Q: What does r2SCAN+rVV10 give for LaRhBi2 (I4/mmm)?
A: The EFG Vzz (La) is -2.80 ×10²¹ V/m², the La quadrupolar asymmetry parameter ηQ is 0.00, the La quadrupolar coupling magnitude is 14.0 MHz, the highest La NQR frequency is 2.99 MHz, the EFG Vzz (Rh) is -1.89 ×10²¹ V/m² and the Rh quadrupolar asymmetry parameter ηQ is 0.00.

Q: What does r2SCAN give for CaCo2Ga2 (I4/mmm)?
A: The EFG Vzz (Ca) is -2.31 ×10²¹ V/m², the Ca quadrupolar asymmetry parameter ηQ is 0.00, the Ca quadrupolar coupling magnitude is 2.28 MHz, the highest Ca NQR frequency is 0.488 MHz, the EFG Vzz (Co) is 1.88 ×10²¹ V/m² and the Co quadrupolar asymmetry parameter ηQ is 0.00.

Q: What does r2SCAN give for MgH4C4O6 (C2/c)?
A: The EFG Vzz (Mg) is -0.34 ×10²¹ V/m², the Mg quadrupolar asymmetry parameter ηQ is 0.36, the Mg quadrupolar coupling magnitude is 1.61 MHz and the highest Mg NQR frequency is 0.472 MHz.

Task: estimate the r2SCAN result for europium dicarbide (EuC2) (C2/c).
Answer: EFG Vzz (Eu) 7.33 ×10²¹ V/m², Eu quadrupolar asymmetry parameter ηQ 0.36, Eu quadrupolar coupling magnitude 160 MHz, highest Eu NQR frequency 46.9 MHz, EFG Vzz (C) -6.65 ×10²¹ V/m² and C quadrupolar asymmetry parameter ηQ 0.03

Task: estimate the r2SCAN result for HfZrSnC (P63mc).
Answer: EFG Vzz (Hf) 9.74 ×10²¹ V/m², Hf quadrupolar asymmetry parameter ηQ 0.00, Hf quadrupolar coupling magnitude 794 MHz, highest Hf NQR frequency 170 MHz, EFG Vzz (Zr) 3.44 ×10²¹ V/m² and Zr quadrupolar asymmetry parameter ηQ 0.00

Task: estimate the r2SCAN+U result for Fe2SiO4 (R-3).
Answer: EFG Vzz (Si) -0.30 ×10²¹ V/m² and Si quadrupolar asymmetry parameter ηQ 0.00

Q: What does r2SCAN give for ScIn (P4/mmm)?
A: The EFG Vzz (Sc) is 1.19 ×10²¹ V/m², the Sc quadrupolar asymmetry parameter ηQ is 0.00, the Sc quadrupolar coupling magnitude is 6.32 MHz, the highest Sc NQR frequency is 1.35 MHz, the EFG Vzz (In) is -13.5 ×10²¹ V/m² and the In quadrupolar asymmetry parameter ηQ is 0.00.

Q: What does r2SCAN give for HfCu4Al8 (I4/mmm)?
A: The EFG Vzz (Hf) is -4.44 ×10²¹ V/m², the Hf quadrupolar asymmetry parameter ηQ is 0.00, the Hf quadrupolar coupling magnitude is 362 MHz, the highest Hf NQR frequency is 77.5 MHz, the EFG Vzz (Cu) is -2.00 ×10²¹ V/m² and the Cu quadrupolar asymmetry parameter ηQ is 0.31.

Q: What does r2SCAN+rVV10 give for Tl2Ca3Cl8 (C2/m)?
A: The EFG Vzz (Tl) is -4.45 ×10²¹ V/m² and the Tl quadrupolar asymmetry parameter ηQ is 0.07.

Task: estimate the r2SCAN+U result for Ca2MnO3(PO4) (Cm).
Answer: EFG Vzz (Ca) 2.41 ×10²¹ V/m², Ca quadrupolar asymmetry parameter ηQ 0.78, Ca quadrupolar coupling magnitude 2.38 MHz, highest Ca NQR frequency 0.476 MHz, EFG Vzz (Mn) 2.42 ×10²¹ V/m² and Mn quadrupolar asymmetry parameter ηQ 0.39

Q: What does r2SCAN+rVV10 give for Ba3As2O (Pbam)?
A: The EFG Vzz (O) is -3.47 ×10²¹ V/m², the O quadrupolar asymmetry parameter ηQ is 0.15, the O quadrupolar coupling magnitude is 2.15 MHz and the highest O NQR frequency is 0.641 MHz.

Task: estimate the r2SCAN result for Rb3HSe2O8 (C2/c).
Answer: EFG Vzz (H) -0.34 ×10²¹ V/m², H quadrupolar asymmetry parameter ηQ 0.47, H quadrupolar coupling magnitude 0.023 MHz, highest H NQR frequency 0.020 MHz, EFG Vzz (Se) 7.11 ×10²¹ V/m² and Se quadrupolar asymmetry parameter ηQ 0.09